Relaxed structures from a DFT study of Si on Hf's site near the interface of orthorhombic Hf0.5Zr0.5O2(100) on amorphous SiO2

They can include metastable forms and reference structures, such as a clean host or a free molecule. Learned potentials proposed many of the starting structures, and made any amorphous part.

A periodic cell (Hf24O174Si38Zr25), relaxed in r2SCAN:
261
Lattice="11.3069 0 0 0.0483 11.343 0 0 0 25.8547" pbc="T T T"
O 11.198 10.246 0.016
O 2.908 5.98 0.114
O 6.773 1.03 0.215
O 4.973 7.631 0.202
O 7.297 8.819 0.229
O 9.34 1.862 0.27
O 0.383 6.758 0.283
O 2.462 10.885 0.342
O 4.899 4.071 0.394
Zr 9.148 4.085 0.941
Zr 2.434 1.816 0.955
Hf 1.133 4.972 0.97
Hf 3.573 9.262 1.019
Zr 11.322 8.579 1.163
Zr 4.667 5.806 1.268
Zr 6.868 10.635 1.301
Hf 10.492 0.593 1.434
Hf 5.928 2.74 1.372
Hf 8.254 7.363 1.376
O 8.838 10.724 1.735
O 4.263 1.556 1.775
O 10.964 3.659 1.821
O 6.62 6.171 1.828
O 1.891 8.403 1.846
O 7.719 3.271 2.408
O 5.316 10.034 2.382
O 0.967 1.056 2.463
O 2.067 3.358 2.483
O 9.938 7.896 2.535
O 3.195 5.543 2.607
O 8.927 5.579 2.566
O 4.182 7.864 2.632
O 11.087 10.202 2.665
O 6.465 0.984 2.821
O 0.726 6.117 2.907
O 7.506 8.68 2.913
O 5.311 4.027 2.98
O 3.013 10.685 2.991
O 9.827 1.597 3.102
Zr 4.558 0.439 3.601
Zr 0.293 2.833 3.632
Zr 7.096 5.077 3.632
Zr 2.448 7.306 3.601
Zr 9.335 9.657 3.699
Hf 5.672 8.546 3.922
Hf 7.985 1.77 4.036
Hf 3.476 4.071 4.012
Hf 10.34 6.275 4.007
Hf 1.27 10.875 3.992
O 5.842 6.496 4.437
O 3.636 1.992 4.507
O 10.401 4.247 4.494
O 1.301 8.787 4.481
O 8.154 11.044 4.494
O 7.319 3.513 4.985
O 9.617 8.062 5.043
O 5.147 10.318 5.017
O 0.596 1.275 5.054
O 2.815 5.803 5.093
O 1.753 3.537 5.248
O 8.498 5.794 5.206
O 3.99 8.095 5.259
O 10.774 10.361 5.253
O 6.398 1.238 5.581
O 7.012 8.737 5.604
O 9.268 2.025 5.697
O 4.74 4.247 5.733
O 0.265 6.531 5.685
O 2.594 11.093 5.68
Zr 6.975 10.727 6.249
Zr 2.42 1.805 6.312
Zr 9.13 4.043 6.3
Zr 4.627 6.354 6.277
Zr 0.141 8.624 6.254
Hf 10.442 0.664 6.638
Hf 1.427 5.136 6.647
Hf 8.18 7.371 6.588
Hf 3.74 9.712 6.626
Hf 5.902 2.893 6.703
O 6.455 6.285 7.121
O 1.994 8.61 7.125
O 11.005 4.043 7.153
O 8.751 10.858 7.168
O 4.254 1.677 7.287
O 0.985 1.07 7.607
O 7.562 3.637 7.552
O 9.939 7.968 7.625
O 3.183 5.706 7.687
O 5.514 10.344 7.717
O 8.834 5.715 7.834
O 11.098 10.211 7.82
O 2.054 3.393 7.946
O 4.351 8.034 7.853
O 7.54 8.619 8.247
O 9.926 1.761 8.289
O 0.804 6.306 8.319
O 3.154 10.779 8.44
O 6.731 1.435 8.528
O 5.21 3.991 8.458
Zr 9.275 9.721 8.828
Zr 0.141 2.863 8.892
Zr 6.936 5.156 8.905
Zr 2.562 7.466 8.868
Zr 4.805 0.639 9.092
Hf 10.271 6.401 9.138
Hf 1.273 10.838 9.146
Hf 5.742 8.715 9.294
Hf 3.425 4.049 9.4
O 5.707 6.626 9.689
O 1.238 8.776 9.659
O 10.324 4.355 9.83
Si 7.65 1.444 9.918
O 8.342 11.263 9.987
O 0.61 1.208 10.136
O 3.598 1.964 10.084
O 9.636 8.131 10.191
O 2.716 5.848 10.262
O 8.43 5.974 10.348
O 10.723 10.363 10.345
O 5.223 10.449 10.411
O 3.895 8.221 10.54
O 7.116 3.814 10.596
O 1.627 3.537 10.675
O 8.919 2.136 10.841
O 7.154 8.951 10.831
O 6.352 1.35 10.96
O 11.321 6.562 11.011
O 2.268 10.87 11.142
O 4.59 4.319 11.155
Zr 8.946 4.272 11.396
Zr 0.143 8.662 11.431
Zr 4.443 6.413 11.463
Hf 10.013 0.425 11.593
Zr 2.151 1.593 11.552
Hf 8.297 7.536 11.734
Hf 1.208 5.257 11.852
Zr 6.733 10.637 12.039
O 6.404 6.541 12.151
Hf 5.862 3.072 12.279
O 1.818 8.259 12.315
Hf 3.318 9.54 12.336
O 10.765 3.979 12.482
O 0.184 1.519 12.605
O 8.481 11.247 12.623
O 8.769 5.838 12.931
O 2.957 5.864 12.858
O 9.839 8.223 12.87
O 10.934 10.36 12.91
O 3.41 1.06 13.042
O 4.583 7.832 13.179
O 1.803 3.312 13.318
O 7.168 8.669 13.31
O 5.062 10.431 13.284
O 6.017 1.327 13.383
Si 0.188 2.906 13.421
O 7.348 3.913 13.367
Si 6.122 7.468 13.51
O 4.443 3.499 13.685
O 0.72 5.886 13.753
Si 4.694 0.58 13.924
Si 10.284 9.329 13.999
Si 7.823 5.287 14.15
O 2.614 9.932 14.174
Si 2.189 6.178 14.326
Si 3.055 3.565 14.457
O 6.638 6.359 14.611
O 0.239 8.767 14.815
O 10.93 2.72 14.872
O 9.139 9.628 15.107
O 2.761 4.951 15.221
O 2.464 7.5 15.186
Si 1.807 8.985 15.182
O 8.704 5.064 15.478
O 4.588 0.678 15.55
O 2.747 2.416 15.558
O 0.306 0.33 15.956
Si 10.996 1.798 16.196
Si 3.973 1.884 16.465
O 9.51 7.408 16.468
O 9.454 1.593 16.626
O 4.968 3.18 16.604
Si 9.172 8.992 16.619
Si 9.401 5.822 16.739
O 1.723 9.591 16.701
O 10.795 5.066 17.073
Si 0.496 10.548 17.143
O 0.497 2.661 17.295
O 7.441 3.091 17.352
O 7.739 9.173 17.405
O 10.39 9.755 17.384
Si 5.981 3.594 17.796
Si 8.66 2.203 17.889
O 3.55 1.468 17.975
Si 11.068 3.844 18.12
O 8.592 5.591 18.098
O 6.048 5.174 18.178
O 0.757 0.048 18.49
O 8.066 0.97 18.73
O 9.709 3.143 18.708
Si 7.056 8.928 18.886
Si 7.307 5.822 19.012
O 5.52 2.756 19.098
O 5.447 9.078 19.18
O 0.692 4.334 19.319
O 7.296 7.396 19.294
Si 4.207 1.869 19.416
O 1.297 6.913 19.673
O 7.793 9.953 19.892
Si 8.439 0.058 20.005
O 0.591 9.399 20.028
Si 0.312 10.973 19.974
O 10.062 11.238 20.136
O 4.684 0.533 20.162
O 7.467 5.056 20.418
Si 1.181 5.445 20.355
O 3.096 8.73 20.446
O 3.276 2.664 20.49
Si 1.554 8.248 20.563
Si 4.704 8.798 20.618
O 2.645 5.121 20.931
O 1.003 0.463 21.125
O 5.085 4.374 21.248
O 7.952 0.84 21.303
O 5.23 7.44 21.333
Si 3.569 3.938 21.483
O 0.183 5.526 21.632
Si 4.686 0.154 21.742
Si 6.602 4.608 21.706
O 5.1 9.934 21.71
O 1.035 7.958 22.076
O 7.239 3.243 22.265
O 3.256 0.373 22.396
Si 7.224 1.649 22.456
Si 1.691 0.655 22.561
O 5.719 1.076 22.575
O 6.548 5.771 22.835
Si 0.456 6.618 22.806
Si 5.503 7.013 22.877
O 3.373 3.716 23.079
O 1.417 2.138 23.154
O 4.122 6.659 23.62
O 10.411 6.738 23.669
O 6.202 8.216 23.728
O 1.2 10.921 23.655
O 8.075 1.365 23.805
O 1.64 6.203 23.807
Si 2.521 2.845 24.153
Si 2.853 6.919 24.625
O 3.325 1.714 24.962
O 2.689 8.451 25.12
Si 5.911 8.665 25.235
Si 1.146 11.08 25.247
Si 7.944 1.873 25.305
Si 10.22 6.407 25.259
O 1.891 3.561 25.518
O 10.724 4.771 25.525
O 7.451 3.375 25.644
O 5.241 10.088 25.622
O 0.612 1.205 25.784
O 8.668 5.86 25.8
O 9.711 7.952 25.843

A periodic cell (Hf24O174Si38Zr25, charge +1, net moment 1 μB), relaxed in r2SCAN:
261
Lattice="11.3069 0 0 0.0483 11.343 0 0 0 25.8547" pbc="T T T"
O 11.18 10.233 0.025
O 6.722 1.019 0.164
O 2.856 5.975 0.152
O 4.928 7.616 0.214
O 7.246 8.792 0.242
O 9.295 1.839 0.282
O 0.322 6.733 0.313
O 4.853 4.059 0.424
O 2.437 10.886 0.369
Zr 2.416 1.802 0.938
Zr 9.104 4.072 0.938
Hf 1.079 4.929 0.929
Hf 3.535 9.257 1.044
Zr 11.28 8.563 1.171
Zr 4.626 5.805 1.276
Zr 6.821 10.639 1.265
Hf 10.458 0.562 1.423
Hf 5.906 2.725 1.364
Hf 8.212 7.347 1.386
O 8.79 10.685 1.738
O 4.248 1.536 1.777
O 10.91 3.644 1.825
O 6.577 6.141 1.863
O 1.84 8.41 1.89
O 7.688 3.261 2.447
O 2.023 3.363 2.445
O 5.303 10.033 2.397
O 0.931 1.037 2.455
O 9.899 7.872 2.545
O 8.884 5.555 2.579
O 4.141 7.858 2.64
O 6.489 0.957 2.75
O 3.213 5.536 2.667
O 11.026 10.183 2.687
O 0.7 6.077 2.935
O 7.467 8.633 2.945
O 5.292 3.949 3.032
O 3.005 10.67 3.027
O 9.783 1.562 3.097
Zr 4.593 0.467 3.601
Zr 0.262 2.805 3.601
Zr 7.053 5.046 3.646
Zr 2.402 7.28 3.616
Zr 9.253 9.637 3.698
Hf 5.621 8.524 3.929
Hf 7.956 1.75 4.025
Hf 3.427 4.033 4.019
Hf 10.299 6.25 4.002
Hf 1.261 10.819 3.964
O 3.495 1.938 4.463
O 10.342 4.196 4.519
O 5.819 6.471 4.47
O 1.223 8.747 4.511
O 8.093 11.031 4.562
O 0.538 1.229 5.028
O 9.546 8.032 5.042
O 5.042 10.277 5.015
O 7.291 3.487 5.101
O 2.751 5.767 5.131
O 1.672 3.512 5.235
O 8.47 5.753 5.216
O 6.168 1.218 5.336
O 3.931 8.035 5.257
O 10.678 10.323 5.292
O 6.954 8.743 5.626
O 9.258 1.977 5.693
O 4.672 4.191 5.738
O 0.17 6.48 5.717
O 2.459 11.047 5.718
Zr 6.766 10.772 6.237
Zr 2.331 1.776 6.288
Zr 9.128 4 6.29
Zr 4.587 6.296 6.284
Zr 11.334 8.564 6.288
Hf 10.479 0.603 6.56
Hf 8.092 7.326 6.567
Hf 3.596 9.635 6.611
Hf 5.848 2.805 6.672
Hf 1.378 5.104 6.655
O 6.429 6.153 7.132
O 1.892 8.516 7.125
O 4.149 1.685 7.189
O 10.95 3.969 7.187
O 8.571 11.265 7.281
O 0.858 1.103 7.641
O 9.823 7.875 7.632
O 5.331 10.197 7.649
O 3.161 5.622 7.715
O 7.755 3.008 7.75
O 1.976 3.393 7.931
O 8.723 5.543 7.868
O 4.274 7.936 7.855
O 10.915 10.212 7.859
O 6.484 1.059 7.974
O 7.488 8.697 8.154
O 0.756 6.25 8.343
Si 8.146 1.306 8.361
O 9.786 1.726 8.364
O 5.29 3.89 8.434
O 3.008 10.769 8.404
Zr 2.493 7.439 8.886
Zr 4.695 0.635 9.035
Zr 0.16 2.925 8.989
Zr 6.945 5.088 9.026
Zr 9.084 9.733 9.006
Hf 10.202 6.354 9.165
Hf 5.701 8.7 9.226
Hf 1.156 10.859 9.166
Hf 3.417 4.058 9.329
O 1.215 8.814 9.645
O 8.182 0.288 9.723
O 5.79 6.611 9.671
O 3.392 1.985 9.864
O 10.28 4.324 9.875
O 0.494 1.243 10.204
O 9.677 8.138 10.169
O 2.729 5.852 10.264
O 5.17 10.395 10.263
O 8.428 6.038 10.408
O 10.644 10.38 10.416
O 3.919 8.196 10.5
O 1.602 3.586 10.627
O 5.835 1.469 10.734
O 7.267 3.785 10.673
O 7.349 9.192 10.657
O 4.622 4.328 11.044
O 11.327 6.561 11.006
O 2.278 10.927 11.131
Zr 4.466 6.429 11.449
Zr 0.157 8.656 11.435
Zr 2.226 1.629 11.535
Zr 8.972 4.399 11.628
Zr 6.714 11.16 11.605
Hf 10.227 0.492 11.759
O 9.332 2.338 11.753
Hf 8.262 7.683 11.768
Hf 1.274 5.314 11.874
O 6.408 6.577 12.122
Hf 5.906 3.106 12.153
O 1.862 8.276 12.26
Hf 3.392 9.559 12.295
O 8.52 11.293 12.396
O 10.904 4.065 12.544
O 0.446 1.549 12.735
O 3.586 1.218 12.942
O 3.043 5.905 12.861
O 9.89 8.297 12.851
O 8.779 5.978 13.04
O 11.006 10.425 13.034
O 5.166 10.54 13.033
O 4.612 7.902 13.14
O 6.216 1.365 13.236
O 1.937 3.442 13.297
O 7.409 4.001 13.333
O 7.255 8.586 13.33
Si 0.343 2.976 13.474
Si 6.129 7.481 13.513
O 4.587 3.597 13.645
Si 4.862 0.636 13.793
O 0.818 5.968 13.774
Si 10.352 9.328 14.048
O 2.692 9.97 14.119
Si 7.794 5.344 14.207
Si 2.296 6.227 14.345
Si 3.204 3.638 14.43
O 6.538 6.341 14.619
O 0.33 8.743 14.81
O 11.058 2.788 14.91
O 9.2 9.608 15.143
O 2.889 5.005 15.226
O 2.594 7.561 15.172
Si 1.897 9.027 15.157
O 4.758 0.746 15.415
O 2.873 2.447 15.481
O 8.652 5.116 15.546
O 0.37 0.35 15.964
Si 11.069 1.821 16.207
Si 4.1 1.902 16.383
O 9.577 7.407 16.521
O 9.513 1.623 16.589
O 5.057 3.219 16.566
Si 9.235 8.988 16.665
O 1.815 9.638 16.669
Si 9.425 5.823 16.792
O 10.805 5.022 17.069
Si 0.574 10.563 17.143
O 0.56 2.648 17.338
O 7.504 3.12 17.335
O 10.476 9.757 17.387
O 7.806 9.174 17.454
Si 6.047 3.621 17.784
O 3.665 1.441 17.878
Si 8.698 2.196 17.86
Si 11.09 3.822 18.141
O 6.114 5.194 18.194
O 8.664 5.611 18.183
O 0.843 0.023 18.51
O 8.072 0.95 18.66
O 9.74 3.103 18.721
Si 7.078 8.937 18.919
O 5.568 2.762 19.066
Si 7.352 5.84 19.062
O 5.457 9.057 19.175
O 0.689 4.327 19.347
Si 4.252 1.865 19.351
O 7.333 7.413 19.351
O 1.282 6.903 19.69
O 7.767 9.995 19.927
Si 8.444 0.09 19.971
Si 0.315 10.956 19.967
O 4.701 0.535 20.126
O 0.548 9.376 20.056
O 10.067 11.255 20.066
O 3.292 2.669 20.399
Si 1.171 5.439 20.377
O 3.073 8.739 20.42
O 7.481 5.073 20.47
Si 1.539 8.24 20.573
Si 4.682 8.789 20.6
O 2.633 5.11 20.951
O 0.983 0.432 21.141
O 7.998 0.935 21.248
O 5.084 4.363 21.22
O 5.176 7.429 21.338
Si 3.571 3.91 21.44
Si 4.69 0.155 21.705
Si 6.581 4.616 21.728
O 0.169 5.519 21.652
O 5.074 9.929 21.689
O 1.052 7.94 22.098
O 7.213 3.262 22.317
O 3.265 0.405 22.369
Si 7.236 1.662 22.432
O 5.748 1.048 22.538
Si 1.694 0.633 22.558
Si 0.433 6.613 22.82
O 6.483 5.769 22.864
Si 5.442 7.011 22.882
O 3.378 3.66 23.039
O 1.395 2.109 23.156
O 4.065 6.667 23.644
O 10.38 6.743 23.678
O 6.145 8.217 23.73
O 1.232 10.893 23.666
O 8.082 1.361 23.787
O 1.588 6.185 23.855
Si 2.512 2.825 24.125
Si 2.802 6.914 24.654
O 3.312 1.706 24.963
O 2.628 8.441 25.169
Si 5.863 8.647 25.239
Si 1.133 11.066 25.25
Si 7.915 1.858 25.285
Si 10.172 6.401 25.26
O 1.865 3.55 25.485
O 10.67 4.75 25.515
O 5.192 10.07 25.635
O 7.418 3.359 25.657
O 0.585 1.19 25.781
O 8.625 5.851 25.811
O 9.664 7.946 25.852

A periodic cell (Hf24O174Si38Zr25, charge +2), relaxed in r2SCAN:
261
Lattice="11.3069 0 0 0.0483 11.343 0 0 0 25.8547" pbc="T T T"
O 9.681 7.938 -0.002
O 11.19 10.232 0.032
O 2.858 5.966 0.122
O 6.726 1.024 0.17
O 4.927 7.625 0.231
O 7.254 8.795 0.243
O 9.297 1.849 0.29
O 0.336 6.737 0.315
O 2.456 10.901 0.342
O 4.857 4.081 0.419
Zr 2.397 1.804 0.973
Zr 9.101 4.069 0.956
Hf 1.083 4.943 0.985
Hf 3.569 9.303 1.109
Zr 11.292 8.567 1.183
Zr 4.635 5.819 1.292
Zr 6.83 10.645 1.267
Hf 10.455 0.565 1.426
Hf 5.901 2.731 1.363
Hf 8.213 7.347 1.39
O 8.794 10.689 1.736
O 4.24 1.541 1.779
O 10.914 3.643 1.834
O 6.584 6.143 1.862
O 1.86 8.415 1.877
O 5.306 10.029 2.399
O 0.932 1.032 2.455
O 7.681 3.261 2.453
O 2.016 3.352 2.458
O 9.9 7.874 2.544
O 3.172 5.529 2.632
O 8.883 5.555 2.581
O 4.146 7.85 2.659
O 11.029 10.183 2.687
O 6.48 0.962 2.753
O 0.69 6.085 2.927
O 7.47 8.633 2.946
O 5.282 3.975 3.016
O 3.009 10.659 2.991
O 9.781 1.562 3.099
Zr 4.6 0.469 3.617
Zr 0.248 2.803 3.624
Zr 2.408 7.276 3.635
Zr 7.056 5.047 3.659
Zr 9.255 9.639 3.705
Hf 5.633 8.519 3.948
Hf 7.953 1.75 4.037
Hf 3.427 4.035 4.019
Hf 10.291 6.256 4.012
Hf 1.266 10.816 3.967
O 3.503 1.942 4.457
O 10.343 4.204 4.52
O 5.818 6.47 4.469
O 1.229 8.747 4.5
O 8.094 11.032 4.563
O 0.543 1.222 5.024
O 9.546 8.036 5.047
O 5.045 10.276 5.019
O 7.289 3.488 5.104
O 2.754 5.763 5.117
O 1.675 3.507 5.236
O 8.47 5.757 5.217
O 6.169 1.216 5.343
O 3.931 8.032 5.268
O 10.688 10.324 5.285
O 6.958 8.745 5.631
O 9.264 1.983 5.688
O 4.673 4.189 5.732
O 0.179 6.486 5.708
O 2.48 11.047 5.697
Zr 2.337 1.774 6.296
Zr 9.126 4.005 6.303
Zr 4.585 6.294 6.299
Zr 11.334 8.565 6.293
Zr 6.767 10.772 6.252
Hf 10.477 0.604 6.559
Hf 8.093 7.33 6.582
Hf 3.602 9.637 6.628
Hf 5.846 2.808 6.687
Hf 1.372 5.099 6.659
O 6.429 6.163 7.128
O 1.887 8.53 7.126
O 4.152 1.685 7.197
O 10.952 3.961 7.179
O 8.572 11.268 7.281
O 0.859 1.097 7.626
O 9.827 7.886 7.642
O 3.152 5.621 7.705
O 5.339 10.197 7.669
O 7.759 3.011 7.755
O 10.917 10.208 7.846
O 1.975 3.387 7.933
O 8.732 5.552 7.862
O 4.265 7.934 7.863
O 6.488 1.061 7.99
O 7.49 8.696 8.163
O 0.75 6.255 8.332
Si 8.149 1.3 8.377
O 9.787 1.718 8.368
O 5.284 3.898 8.43
O 3.011 10.776 8.393
Zr 2.484 7.43 8.89
Zr 0.161 2.924 8.997
Zr 6.954 5.097 9.03
Zr 9.109 9.728 8.993
Zr 4.7 0.633 9.059
Hf 10.203 6.366 9.188
Hf 5.705 8.694 9.249
Hf 1.16 10.865 9.162
Hf 3.417 4.044 9.337
O 8.191 0.262 9.732
O 5.777 6.61 9.67
O 1.212 8.819 9.651
O 3.396 1.979 9.88
O 10.309 4.346 9.867
O 0.516 1.245 10.183
O 9.668 8.153 10.193
O 2.727 5.841 10.255
O 5.119 10.382 10.304
O 8.435 6.02 10.401
O 10.638 10.409 10.388
O 3.902 8.184 10.503
O 1.598 3.581 10.632
O 5.857 1.446 10.739
O 7.209 3.814 10.658
O 7.288 9.142 10.684
O 0.044 6.592 11
O 4.604 4.311 11.056
O 2.274 10.922 11.112
Zr 4.463 6.411 11.45
Zr 0.133 8.713 11.445
Zr 2.202 1.62 11.545
O 9.265 2.329 11.601
Zr 8.99 4.303 11.609
Zr 6.723 11.114 11.631
Hf 10.126 0.548 11.713
Hf 8.265 7.639 11.788
Hf 1.256 5.313 11.864
O 6.399 6.538 12.122
Hf 5.907 3.082 12.154
O 1.877 8.299 12.242
Hf 3.434 9.57 12.235
O 8.511 11.151 12.425
O 10.925 4.109 12.571
O 0.395 1.546 12.706
O 3.579 1.171 12.941
O 3.025 5.899 12.856
O 9.897 8.259 12.867
O 8.764 5.933 13.029
O 10.988 10.405 12.976
O 4.611 7.88 13.128
O 5.179 10.511 13.064
O 6.212 1.343 13.242
O 1.925 3.411 13.302
O 7.402 3.953 13.339
O 7.26 8.529 13.359
Si 0.32 2.967 13.463
Si 6.119 7.436 13.519
O 4.565 3.558 13.641
Si 4.86 0.616 13.808
O 0.814 6.02 13.774
Si 10.341 9.338 14.033
O 2.687 9.947 14.071
Si 7.788 5.304 14.201
Si 2.305 6.229 14.347
Si 3.185 3.611 14.432
O 6.515 6.284 14.615
O 0.333 8.772 14.794
O 11.03 2.777 14.897
Si 1.899 9.03 15.143
O 9.204 9.628 15.138
O 2.874 4.99 15.217
O 2.597 7.562 15.174
O 4.745 0.733 15.427
O 2.861 2.431 15.493
O 8.651 5.099 15.539
O 0.358 0.352 15.952
Si 11.053 1.819 16.201
Si 4.093 1.893 16.396
O 9.569 7.41 16.489
O 9.502 1.618 16.598
O 5.049 3.211 16.568
O 1.835 9.659 16.644
Si 9.24 8.992 16.654
Si 9.421 5.827 16.776
O 10.806 5.035 17.057
Si 0.579 10.567 17.129
O 0.553 2.654 17.321
O 7.496 3.124 17.343
O 7.817 9.183 17.45
O 10.493 9.744 17.379
Si 6.038 3.624 17.785
O 3.658 1.439 17.892
Si 8.695 2.205 17.868
Si 11.091 3.832 18.125
O 6.104 5.199 18.184
O 8.657 5.625 18.167
O 0.856 0.025 18.497
O 8.07 0.966 18.68
O 9.742 3.12 18.715
Si 7.092 8.948 18.916
Si 7.345 5.847 19.046
O 5.554 2.776 19.074
O 5.473 9.093 19.181
O 0.706 4.34 19.321
O 7.321 7.419 19.34
Si 4.243 1.874 19.361
O 1.293 6.923 19.674
O 7.804 9.991 19.926
Si 8.461 0.095 19.978
Si 0.331 10.972 19.957
O 4.689 0.549 20.147
O 0.554 9.392 20.061
O 10.088 11.291 20.068
O 3.282 2.679 20.412
Si 1.178 5.455 20.35
O 3.085 8.758 20.423
O 7.475 5.078 20.455
Si 1.55 8.255 20.563
Si 4.695 8.814 20.598
O 2.638 5.133 20.938
O 1.019 0.44 21.13
O 5.082 4.367 21.242
O 8.006 0.918 21.267
O 5.191 7.449 21.332
Si 3.563 3.929 21.436
O 0.168 5.529 21.623
Si 4.699 0.169 21.724
Si 6.59 4.62 21.72
O 5.079 9.943 21.704
O 1.063 7.947 22.091
O 7.23 3.27 22.308
O 3.282 0.42 22.416
Si 7.247 1.67 22.434
Si 1.703 0.628 22.558
O 5.755 1.066 22.553
Si 0.435 6.616 22.793
O 6.498 5.779 22.857
Si 5.464 7.024 22.868
O 3.343 3.694 23.039
O 1.394 2.093 23.187
O 4.076 6.683 23.627
O 10.389 6.736 23.67
O 6.15 8.223 23.739
O 1.229 10.885 23.661
O 8.092 1.377 23.794
O 1.591 6.181 23.83
Si 2.5 2.849 24.126
Si 2.807 6.902 24.62
O 3.35 1.769 24.985
Si 10.185 6.396 25.248
O 2.62 8.414 25.192
Si 5.863 8.648 25.247
Si 1.131 11.067 25.244
Si 7.917 1.867 25.289
O 1.852 3.557 25.501
O 10.687 4.755 25.536
O 5.191 10.072 25.648
O 7.416 3.366 25.67
O 0.592 1.192 25.78
O 8.642 5.847 25.812
